Y3PdIn2 [P-3m1] / HSE06 / lowest optical phonon at the zone centre (negative if imaginary) -54.72 cm⁻¹
monoclinic Cu2SiS3 [Cc], +1.8% shear strain between [010] and [100] / r2SCAN / lowest optical phonon at the zone centre (negative if imaginary) 69.99 cm⁻¹
ordered ZrIn0.5Al0.5 [P4/mmm], (100) plane strained biaxially by +1%, remaining dimensions unchanged / r2SCAN / lowest optical phonon at the zone centre (negative if imaginary) 97.42 cm⁻¹
CaLa2GeO [P4/mmm] / SevenNet-l3i5 (machine-learned potential) / lowest optical phonon at the zone centre (negative if imaginary) 19.48 cm⁻¹
alpha-lithium oxide, ε_biax = -1.5% in the (110) plane / PBEsol / lowest optical phonon at the zone centre (negative if imaginary) 452.0 cm⁻¹ / mean lattice thermal conductivity at 300 K 24.69 W/(m K) / mean lattice thermal conductivity at 300 K with a single isotope of each element 25.65 W/(m K)
Ti6IrBi [Pm-3], (001) plane strained biaxially by +1.5%, remaining dimensions unchanged / PET-OMat-S (machine-learned potential) / lowest optical phonon at the zone centre (negative if imaginary) 87.86 cm⁻¹
ordered Ga0.5Al0.5As0.25Sb0.75 [P3m1] / PBEsol / lowest optical phonon at the zone centre (negative if imaginary) 38.10 cm⁻¹ / lattice thermal conductivity across the c axis at 300 K 18.39 W/(m K)
LiZn2GaS4 [I-42m] / r2SCAN+D4 / lowest optical phonon at the zone centre (negative if imaginary) 102.3 cm⁻¹ / mean electronic relative permittivity 5.040 / long-wavelength refractive index (mean over directions) 2.245 / birefringence (extraordinary less ordinary index) 0.026
ScCu2Ga3 [P6/mmm] / PET-OMat-S (machine-learned potential) / lowest optical phonon at the zone centre (negative if imaginary) -59.33 cm⁻¹
Cu3Nb2O8 [P-1] / PBEsol (remark: not the ground state) / lowest optical phonon at the zone centre (negative if imaginary) 104.4 cm⁻¹
NiZrF6 [R-3] / SevenNet-0 (machine-learned potential) / lowest optical phonon at the zone centre (negative if imaginary) 25.68 cm⁻¹
CaWSe4 [I4_1/a] / PET-MAD-S 1.6 (machine-learned potential) / lowest optical phonon at the zone centre (negative if imaginary) 41.84 cm⁻¹
ordered AlAs0.5Sb0.5 [R3m], uniaxially strained by -1% along [11-20] / r2SCAN / lowest optical phonon at the zone centre (negative if imaginary) 63.55 cm⁻¹ / mean lattice thermal conductivity at 300 K 46.65 W/(m K) / lattice thermal conductivity across the c axis at 300 K 50.03 W/(m K) / lattice thermal conductivity along the c axis at 300 K 39.88 W/(m K) / mean lattice thermal conductivity at 300 K with a single isotope of each element 47.72 W/(m K)
Co4Al3Ge [P4/mmm], -3% biaxial strain in the (001) plane / MACE-MPA-0 (machine-learned potential) / lowest optical phonon at the zone centre (negative if imaginary) 112.9 cm⁻¹
Y2ZrN3 [P-3m1], at 12 GPa / r2SCAN / lowest optical phonon at the zone centre (negative if imaginary) 147.3 cm⁻¹
CuC2NH2Br [P-1] / r2SCAN+D3(BJ) / lowest optical phonon at the zone centre (negative if imaginary) 45.95 cm⁻¹
ordered AuCd0.5Zn0.5 [P4/mmm] / r2SCAN / lowest optical phonon at the zone centre (negative if imaginary) 53.43 cm⁻¹
CaAu2AgZn2 [P-3m1], ε_biax = -1% in the (0001) plane / PBEsol / lowest optical phonon at the zone centre (negative if imaginary) 61.10 cm⁻¹
MgMoN2 [P6_3/mmc], ε_biax = +4.5% in the (10-10) plane / PBEsol / lowest optical phonon at the zone centre (negative if imaginary) 94.84 cm⁻¹ / mean electronic relative permittivity 11.85 / long-wavelength refractive index (mean over directions) 3.442
N [C2221] / LDA (remark: doubtful: the cell isn't fully relaxed) / lowest optical phonon at the zone centre (negative if imaginary) -57.52 cm⁻¹
ScCuCoGa [F-43m], on the lattice of ScIrCoGa / SevenNet-0 (machine-learned potential) / lowest optical phonon at the zone centre (negative if imaginary) 79.45 cm⁻¹
Ag2MnPbTe4 [I-42m] / PBEsol / lowest optical phonon at the zone centre (negative if imaginary) 29.50 cm⁻¹
ordered Cd0.25Zn0.75Se0.75Te0.25 [Pmm2], uniaxially strained by -1.2% along [010] / Stillinger-Weber (force field) / lowest optical phonon at the zone centre (negative if imaginary) 62.65 cm⁻¹
Nb3C2 [P4/mbm] / HSE06 / lowest optical phonon at the zone centre (negative if imaginary) 109.6 cm⁻¹
W2CSi [Pmc2_1] / PET-MAD-S 1.6 (machine-learned potential) / lowest optical phonon at the zone centre (negative if imaginary) 46.26 cm⁻¹
Be3ZnSeTe3 [R3m] / r2SCAN / lowest optical phonon at the zone centre (negative if imaginary) 45.05 cm⁻¹ / mean electronic relative permittivity 6.824 / long-wavelength refractive index (mean over directions) 2.612 / birefringence (extraordinary less ordinary index) 0.005
AgCuTlInSe4 [I-4] / BEEF-vdW / lowest optical phonon at the zone centre (negative if imaginary) 34.70 cm⁻¹
Sc3AlO [P6_3/mmc] / HSE12 / lowest optical phonon at the zone centre (negative if imaginary) 109.6 cm⁻¹
ordered PbS0.25Se0.5Te0.25 [R3m], ε_biax = -1.5% in the (11-20) plane / GFN1-xTB (tight binding) / lowest optical phonon at the zone centre (negative if imaginary) -36.04 cm⁻¹
NbFePt2 [P4/mmm], constrained to the NbZnPt2 lattice / HSE06 / lowest optical phonon at the zone centre (negative if imaginary) 87.73 cm⁻¹
YSeO3F [P2_1/m], uniaxially strained by -0.75% along [100] / r2SCAN+D3(BJ)-ATM / lowest optical phonon at the zone centre (negative if imaginary) 48.97 cm⁻¹ / mean electronic relative permittivity 2.833 / long-wavelength refractive index (mean over directions) 1.683
InGaNBi [Pmn2_1], constrained to the InGaNSb lattice / r2SCAN / lowest optical phonon at the zone centre (negative if imaginary) 33.19 cm⁻¹